clean Ru(0001) surface, reaction Ru(tmm)(CO)3 → Ru(tmm)(CO)3* (between the inhibitors; Ru(tmm)(CO)3 = tricarbonyl(trimethylenemethane)ruthenium) at a full inhibitor layer of (3-aminopropyl)triethoxysilane (bound by APTES → SiC9H22NO3* + ½ H2; 1.3 per nm²), 1.57 nm² of surface per supercell / optB88-vdW//r2SCAN+rVV10 (remark: not checked against measurements) / final-state energy with products adsorbed, relative to reactants at infinite separation -2.17 eV
clean Cu(111) surface, reaction [C6H5N]H* + AlH3(NMe3) → [C6H5N]AlH2(NMe3)* + H2 (AlH3(NMe3) = trihydrido(trimethylamine)aluminium) at a full inhibitor layer of aniline (bound by aniline → C6H6N* + ½ H2; 5.4 per nm²), 1.48 nm² supercell, gas pressure 10 Pa / transition-state theory on optB88-vdW//r2SCAN+rVV10 (remark: not checked against measurements; from a constrained structure, not a true saddle; the final products' energy is unknown; with estimated vibrations) / common logarithm of the net per-site reaction rate in s⁻¹ at 150 °C, competition from other reactions ignored -50.6 / common logarithm of the net per-site reaction rate in s⁻¹ at 250 °C, competition from other reactions ignored -41.0 / common logarithm of the net per-site reaction rate in s⁻¹ at 350 °C, competition from other reactions ignored -34.4
amorphous HfO2 with 6.7 OH per nm², reaction [C5H7O2]* + Hf(NO3)4 → NO3* + [C5H7O2]Hf(NO3)3* at a full inhibitor layer of acetylacetone (enol) (bound by Hacac + OH* → C5H7O2* + H2O; 3.3 per nm²), 1.19 nm² cell / HSE06-D3(BJ)//r2SCAN+rVV10 (remark: not checked against measurements; one patch of a glass that a learned potential made) / final-state energy with products adsorbed, relative to reactants at infinite separation -0.83 eV
methylated amorphous SiO2 (a model of SiOCH), with 2.8 Si-CH3 and 1.4 OH per nm², carrying the product of O-H* + Ru(dmpd)2 → O-Ru(dmpd)* + Hdmpd, reaction Ru(dmpd)* + H2 → RuH* + Hdmpd, 1.45 nm² of surface per supercell / HSE06-D3(BJ)//r2SCAN+rVV10 (remark: not checked against measurements; a spin crossing wasn't calculated; one patch of a glass that a learned potential made; the precursor's own reaction is doubtful; the slab may have a lower form) / transition-state energy relative to the adsorbed state 0.35 eV / transition-state energy relative to the separated reactants -0.19 eV